DFT results

- RbTi₂N₃ (P-3m1): QSGW with the vertex bandgap Eg (QSGW + vertex) 1.91 eV, smallest direct gap in vertex-corrected quasiparticle self-consistent GW 2.42 eV
- Tl₄BSe₃Br (R3m): QSGW with the vertex bandgap Eg (QSGW + vertex) 2.43 eV, smallest direct gap in vertex-corrected quasiparticle self-consistent GW 2.81 eV
- RbNa₂BN₂ (I4/mmm): QSGW with the vertex bandgap Eg (QSGW + vertex) 4.83 eV, smallest direct gap in vertex-corrected quasiparticle self-consistent GW 5.32 eV
- ordered TlI₀.₅Cl₀.₅ (R-3m): QSGW with the vertex bandgap Eg (QSGW + vertex) 3.83 eV, smallest direct gap in vertex-corrected quasiparticle self-consistent GW 3.83 eV